DFT results

- NaLiMgTe2 (space group P3m1): PET-OMat-S (machine-learned potential) (remark: without LO-TO splitting) highest optical phonon frequency at Γ 304 cm^-1
- θ-Al₂O₃ (space group C2/m, No. 12), at 1.5 GPa: GGA-PBEsol lowest zone-center optical phonon frequency (negative if imaginary) 186.7 cm^-1, directionally averaged lattice thermal conductivity κ_L at 300 K 36.73 W m⁻¹ K⁻¹, average lattice thermal conductivity of the isotopically pure crystal at 300 K 36.79 W m⁻¹ K⁻¹; vs experiment: Al2O3 (α, R-3c) at ambient pressure: thermal conductivity 40 W/(m K) (approximate)
- Hf3SnO8 (space group P-43m): PET-OMAD-S (machine-learned potential) isotropic aggregate V_P 5.107 km s⁻¹, S-wave velocity of the polycrystalline material 1.680 km s⁻¹, elastic-constant Debye temperature T_D 256.6 K
- ordered Mg₀.₅Cd₀.₂₅Zn₀.₂₅O (space group P4mm, No. 99), -4.5% biaxial strain in the (001) plane: HSE calculated minimum vertical band gap 2.773 eV
- Hf₂Pb₂CGe₃ (space group Pmm2, No. 25): GGA-PBEsol (remark: without LO-TO splitting) highest optical phonon frequency at Γ 595 cm^-1
- W2P (space group I4/mcm): GGA-PBEsol average volume per atom 14.0 Å^3/atom
- LiSr₂NS (space group P4/mmm, No. 123): r²SCAN enthalpy of formation -1.31 eV per atom
- CrTe₂ (space group Pa-3, No. 205): HISS D(E) averaged from about 0.4 eV below to about 0.4 eV above E_F 0.293 states/eV per atom, electron spin polarization in an energy window around E_F 98.47 %, largest atomic spin magnetic moment 4.122 μB